DFT results

amorphous In-Ga-Zn oxide (In:Ga:Zn = 1:1:2), Zn atom (bonded to 4 O at 1.93 to 1.97 Å), defect-free, quenched sample 5 | r2SCAN (remark: such values missed their lab check; a learned potential made the glass) | zinc-67 quadrupolar coupling C_Q: -9.9 MHz | asymmetry η_Q of the quadrupole coupling tensor: 0.52
amorphous InGaZnO4 of low density (4.75 g/cm³), Zn atom (bonded to 3 O at 1.84 to 2.00 Å), defect-free, quenched sample 7 | r2SCAN with semicore states (remark: such values missed their lab check; a learned potential made the glass) | zinc-67 quadrupolar coupling C_Q: 52.3 MHz
amorphous In-Zn oxide (In:Zn = 1:2), Zn atom (bonded to 4 O at 1.90 to 1.99 Å), defect-free, quenched sample 1 | LAK on r2SCAN geometries (remark: such values missed their lab check; a learned potential made the glass) | zinc-67 quadrupolar coupling C_Q: -18.4 MHz
amorphous In-Zn-O with In:Zn = 1:5, Zn atom (bonded to 4 O; 3.50 Å from the defect) at an O vacancy holding one H (charge +1; as H on metal; the missing O was bonded to 1 In and 3 Zn; nearest metals Zn at 1.9 Å, Zn at 2.0 Å, In at 2.4 Å, Zn at 2.8 Å and Zn at 3.1 Å) | LAK on r2SCAN geometries (remark: such values missed their lab check; a learned potential made the glass) | zinc-67 quadrupolar coupling C_Q: 14.2 MHz
amorphous mixed oxide of indium, gallium and zinc in the atomic proportions 1:1:4, Zn atom (bonded to 5 O; 3.29 Å from the defect) at an O vacancy (charge 0; the missing O was bonded to 1 In, 1 Ga and 2 Zn; nearest metals Ga at 1.6 Å, Zn at 1.7 Å, In at 2.4 Å, Zn at 2.6 Å and Zn at 3.3 Å) | r2SCAN (remark: such values missed their lab check; a learned potential made the glass; the sign means little, as η is near 1) | zinc-67 quadrupolar coupling C_Q: 25.9 MHz | asymmetry η_Q of the quadrupole coupling tensor: 0.92
amorphous mixed oxide of indium, gallium and zinc in the atomic proportions 4:2:3, Zn atom (bonded to 4 O at 1.92 to 2.03 Å), pristine, quenched model 2 | LAK on r2SCAN geometries (remark: such values missed their lab check; a learned potential made the glass) | zinc-67 quadrupolar coupling C_Q: 17.5 MHz
amorphous mixed oxide of indium, gallium and zinc in the atomic proportions 1:3:2, Zn atom (neighbours O at 1.86, 1.93 and 1.95 Å; nearest metal Ga at 2.91 Å; 3.51 Å from the defect) at interstitial H (charge +1; as a hydroxyl; nearest metals Ga at 2.4 Å, Ga at 2.5 Å, Ga at 2.5 Å, Ga at 2.7 Å and In at 3.2 Å) | HSE06 on r2SCAN geometries (remark: such values missed their lab check; a learned potential made the glass) | zinc-67 quadrupolar coupling C_Q: 50.3 MHz | asymmetry η_Q of the quadrupole coupling tensor: 0.42
amorphous In-Zn oxide (In:Zn = 1:3), Zn atom (bonded to 4 O; 3.29 Å from the defect) at an O vacancy (charge +2; the missing O was bonded to 4 In; nearest metals In at 2.2 Å, In at 2.5 Å, In at 2.6 Å, In at 2.6 Å and Zn at 2.9 Å) | r2SCAN (remark: such values missed their lab check; a learned potential made the glass) | zinc-67 quadrupolar coupling C_Q: -10.1 MHz | asymmetry η_Q of the quadrupole coupling tensor: 0.51
amorphous mixed oxide of indium, gallium and zinc in the atomic proportions 2:1:1, Zn atom (bonded to 4 O; 2.49 Å from the defect) at interstitial H (charge -1; as H on metal; nearest metals Ga at 1.9 Å, In at 2.0 Å, Zn at 2.5 Å, In at 3.0 Å and In at 3.1 Å) | LAK on r2SCAN geometries (remark: such values missed their lab check; a learned potential made the glass; usually not the lowest form at this charge) | zinc-67 quadrupolar coupling C_Q: 31.5 MHz
amorphous mixed oxide of indium, gallium and zinc in the atomic proportions 5:1:6, Zn atom (bonded to 4 O; 3.33 Å from the defect) at interstitial H (charge -1; as H on metal; nearest metals Zn at 1.7 Å, Zn at 1.7 Å, Zn at 1.8 Å, In at 2.9 Å and Zn at 3.3 Å) | HSE06 on r2SCAN geometries (remark: such values missed their lab check; a learned potential made the glass; usually not the lowest form at this charge; includes a lasting rearrangement of the glass; the sign means little, as η is near 1) | zinc-67 quadrupolar coupling C_Q: 17.8 MHz
amorphous Ga-Zn oxide (Ga:Zn = 1:5), Zn atom (neighbours O at 1.96, 1.99 and 2.02 Å; H at 1.70 Å; nearest metal Zn at 2.80 Å; 1.7 Å from the defect) at interstitial H (charge -1; as H on metal; nearest metals Zn at 1.7 Å, Zn at 1.8 Å, Zn at 2.6 Å, Zn at 3.3 Å and Zn at 3.3 Å) | LAK on r2SCAN geometries (remark: such values missed their lab check; a learned potential made the glass; usually not the lowest form at this charge) | zinc-67 quadrupolar coupling C_Q: -10.1 MHz | asymmetry η_Q of the quadrupole coupling tensor: 0.63
amorphous mixed oxide of indium, gallium and zinc in the atomic proportions 1:3:6, Zn atom (bonded to 5 O; to 4 O without the defect; 2.37 Å from the defect) at interstitial H (charge -1; as a hydroxyl; nearest metals Zn at 2.4 Å, Zn at 2.4 Å, In at 2.6 Å, Zn at 2.7 Å and Zn at 2.7 Å) | HSE06 on r2SCAN geometries (remark: such values missed their lab check; a learned potential made the glass; metals trap two of the electrons, and in HSE06 such forms are almost never as stable as charge +1) | zinc-67 quadrupolar coupling C_Q: -13.1 MHz